First-principles data

manganese(IV) fluoride (MnF4) (Pna21, no. 33) by r2SCAN+U => net spin moment 0.6 μB/atom